Computed values

When substitutional zinc on the silver site in Cs4AgI3 (space group #65) (substitution level 1/4) is calculated with HSE06, the calculated largest energy gap near the Fermi level is 1.723 eV, the calculated energy gap between occupied and unoccupied states is 0.575 eV and the total magnetization of the cell is 1 μB.
We ran LDA on an atomically thin sheet of Te2Se (space group #186) (N = 2 layers) and found that its calculated direct band gap is 0.709 eV.